DFT results

compound, space group, method, mean distance from the Rh site to its 12 nearest neighbours [Å]
Rh-Cu-Zn compound RhCuZn4, "C2/m, No. 12", r²SCAN, 2.651
Ir-Rh-Al compound Ir3RhAl4, "P2/m, No. 10", r²SCAN, 2.745
Co-Ag-Rh compound Co2Ag2Rh3, "Cm, No. 8", GGA-PBEsol, 2.702
Ni-Ag-Rh compound NiAgRh3, "Cm, No. 8", GGA-PBEsol, 2.674